Calculated properties

## ZnMoF6 [R-3, No. 148]
GAM results
remark: doubtful: it includes the strain energy of another functional's geometry
heat of formation: -2.43 eV per atom

## AlS [C2/m]
PBEsol+D3(BJ) results
remark: doubtful: it includes the strain energy of another functional's geometry
heat of formation: -0.88 eV per atom

## Mo3Sb [Pm-3n, No. 223]
SevenNet-0 (machine-learned potential) results
heat of formation: -0.02 eV per atom

## IrCo4Al5 [Cmmm]
PBEsol results
heat of formation: -0.67 eV per atom

## AgRa2ReS6 [Fm-3m, No. 225]
OFR2 results
heat of formation: -0.91 eV per atom

## Sc4ZrRh5 [P4/mmm, No. 123]
r²SCAN+SOC results
remark: doubtful: it includes the strain energy of another functional's geometry
heat of formation: -1.03 eV per atom

## Zr3TiPd12 [P-3m1, No. 164]
optB88-vdW results
remark: doubtful: it includes the strain energy of another functional's geometry
heat of formation: -0.77 eV per atom

## Ag2SbF8 [C2/m]
PBEsol results
heat of formation: -1.74 eV per atom

## Hg6As3PCl4 [P1, No. 1]
PET-OMat-S (machine-learned potential) results
remark: doubtful: it includes the strain energy of another functional's geometry
heat of formation: -0.36 eV per atom

## Ge6As4SbP [Cm]
PET-OMat-S+D3(BJ) (machine-learned potential) results
heat of formation: 0.02 eV per atom

## Zr2NiGeSi [C2/m]
r2SCAN results
heat of formation: -0.92 eV per atom

## SrSnS2 [P21/m, No. 11]
r2SCAN results
remark: doubtful: it includes the strain energy of another functional's geometry
heat of formation: -1.42 eV per atom